Simulation summary

LiNb2B6 (P6/mmm) by r2SCAN meta-GGA => occupation n_4d per Nb atom 4.0, occupied Nb 4d band center relative to the Fermi level -3.89 eV, occupation n_2p per B atom 2.5, occupied B 2p band center relative to the Fermi level -4.72 eV
EuMgGa3 (I-4m2, #119) by r2SCAN meta-GGA => occupation n_5d per Eu atom 1.7, occupied Eu 5d band center relative to the Fermi level -2.86 eV, occupation n_4f per Eu atom 6.8, occupied Eu 4f band center relative to the Fermi level -0.38 eV, occupation n_4s per Ga atom 1.1, occupied Ga 4s band center relative to the Fermi level -6.77 eV